Calculated properties

r²SCAN+rVV10 run on MgGeO3 (space group P21/m) finished: conduction-band effective mass = 0.39 m0
HISS+SOC run on Ga₄Se₃S (space group C2/m), ultrathin sheet, 2L (remark: doubtful) finished: conduction-band effective mass = 0.36 m0
PBEsol+D3 run on tin dioxide (space group P3̄m1) finished: conduction-band effective mass = 0.27 m0 [experimental value: SnO2 (P42/mnm): electron mass = 0.3 m_e (density-of-states)]
DFT (r2SCAN) run on Ba2HgP2 (space group Cmc21) finished: conduction-band effective mass = 0.22 m0
DFT (LDA) run on InGa₃Se₄ (space group Cm) finished: conduction-band effective mass = 0.10 m0
DFT (LDA) run on InGa₃Se₃S (space group Pm), ultrathin sheet, 1L finished: conduction-band effective mass = 0.18 m0
N12 run on Pb₄Sn₄S₄Te₃Se (space group Cm) finished: conduction-band effective mass = 0.14 m0
DFT-PBEsol run on zinc tantalate (space group Imm2) (remark: doubtful) finished: conduction-band effective mass = 0.79 m0
HISS run on Mg₂Sn₂GeO₈ (space group C2/m) finished: conduction-band effective mass = 0.35 m0
DFT-PBEsol run on half-Heusler TiRhSb finished: conduction-band effective mass = 0.63 m0
DFT (LDA) run on TaO₂I (space group Cmcm), ultrathin sheet, 1L finished: conduction-band effective mass = 0.29 m0
r²SCAN+D4 run on Bi₂S₂Se (space group R3̄m) finished: conduction-band effective mass = 0.20 m0
DFT (LDA) run on CaF2 (space group Fm-3m) finished: conduction-band effective mass = 0.55 m0
DFT-PBEsol run on ScIn₂N₃ (space group Immm) finished: conduction-band effective mass = 0.13 m0
DFT (r2SCAN) run on gallium antimonate (space group Pnc2) finished: conduction-band effective mass = 0.24 m0
r²SCAN-L run on AsP₅ (space group Cm) finished: conduction-band effective mass = 0.28 m0
DFT-PBEsol run on K₄Ag₃AuC₈ (space group Fmmm) finished: conduction-band effective mass = 0.33 m0
DFT (LDA) run on B₄PN₃ (space group Imm2) finished: conduction-band effective mass = 0.45 m0
DFT-PBEsol run on Mg₂Ge₂PSb₂As (space group C2) finished: conduction-band effective mass = 0.06 m0
DFT (r2SCAN) run on MgLu₂TiO₆ (space group R3̄) (remark: doubtful) finished: conduction-band effective mass = 2.81 m0
DFT (LDA) run on tetragonal bismuth oxychloride, ultrathin sheet, 1L finished: conduction-band effective mass = 0.27 m0
mTASK run on YBiO₄ (space group P2/c) finished: conduction-band effective mass = 0.49 m0
TM run on SrAg2GeS4 (space group Pmn21) finished: conduction-band effective mass = 0.22 m0
DFT (r2SCAN) run on LuZnPO (space group C2/m) finished: conduction-band effective mass = 0.35 m0
hybrid DFT (HSE06) run on Mg3CdSeTe3 (space group Amm2) finished: conduction-band effective mass = 0.18 m0
r²SCAN-L run on La₃BiIn₄O₁₂ (space group Pm) finished: conduction-band effective mass = 1.12 m0
DFT (r2SCAN) run on Rb₂Li₄Br₅Cl (space group C2) finished: conduction-band effective mass = 0.38 m0
rVV10 run on MoSeTe (space group Imm2) finished: conduction-band effective mass = 0.62 m0
DFT (r2SCAN) run on Sr₂Ag₂ZrSe₂S₃ (space group C2/m) finished: conduction-band effective mass = 0.52 m0
HLE17 run on MgCd₃Te₃Se (space group R3m) finished: conduction-band effective mass = 0.16 m0
DFT (LDA) run on GeAs2Te4 (space group R-3m), sheet, 2 layers finished: conduction-band effective mass = 0.05 m0
DFT-PBEsol run on Ba₂SiSe₅ (space group Cm) finished: conduction-band effective mass = 0.90 m0